{"formula": "low-density a-InGaZnO4 model with ρ = 5.24 g·cm⁻³", "case": "Ga atom (bonded to 5 O; 3.83 Å from the defect) at an O vacancy (charge +2; the missing O was bonded to 1 Ga and 2 Zn; nearest metals Zn at 1.9 Å, Zn at 2.0 Å, Ga at 2.2 Å, Zn at 3.3 Å and Ga at 3.5 Å)", "xc": "LAK on r2SCAN geometries", "remark": "such values missed their lab check; a learned potential made the glass", "quadrupole coupling C_Q of ⁷¹Ga [MHz]": 16.6}
{"formula": "amorphous In-Ga-Zn oxide (In:Ga:Zn = 4:2:3)", "case": "Ga atom (bonded to 4 O; 3.07 Å from the defect) at interstitial H (charge -1; as a hydroxyl; nearest metals Zn at 2.5 Å, Zn at 2.5 Å, In at 2.6 Å, In at 2.9 Å and In at 3.0 Å)", "xc": "LAK on r2SCAN geometries", "remark": "such values missed their lab check; a learned potential made the glass; it may ionize in a larger cell; metals trap two of the electrons, and in HSE06 such forms are almost never as stable as charge +1", "quadrupole coupling C_Q of ⁷¹Ga [MHz]": 14.5}
{"formula": "amorphous Ga2O3", "case": "Ga atom (bonded to 4 O; 3.03 Å from the defect) at an O vacancy (charge +2; the missing O was bonded to 3 Ga; nearest metals Ga at 1.7 Å, Ga at 2.0 Å, Ga at 2.0 Å, Ga at 3.0 Å and Ga at 3.5 Å)", "xc": "r²SCAN", "remark": "such values missed their lab check; a learned potential made the glass; includes a lasting rearrangement of the glass", "quadrupole coupling C_Q of ⁷¹Ga [MHz]": 20.3, "field-gradient asymmetry η": 0.51}
{"formula": "a-In–Ga–Zn–O with cation ratio In:Ga:Zn = 1:3:2", "case": "Ga atom (bonded to 4 O; 3.32 Å from the defect) at an O vacancy holding two H (charge +2; as one H on metal and a hydroxyl; the missing O was bonded to 2 Ga and 1 Zn; nearest metals Ga at 1.9 Å, Ga at 2.0 Å, Zn at 2.9 Å, Ga at 3.3 Å and Ga at 3.3 Å)", "xc": "r²SCAN", "remark": "such values missed their lab check; a learned potential made the glass", "quadrupole coupling C_Q of ⁷¹Ga [MHz]": 21.9, "field-gradient asymmetry η": 0.84}